formula & system & theory & remark & electrons donated by the defect to the electrode (Bader) \\
\hline
O vacancy in an m-HfO$_2$(010) stack contacted on both sides by Mo(110) electrodes & d = 1.6 Å from the electrode's outermost plane, interface 1, 2 Hf + 2 Mo coordination, 9.4×10¹³ cm^-2 & DFT (PBEsol) & one site in one model & 0.86 \\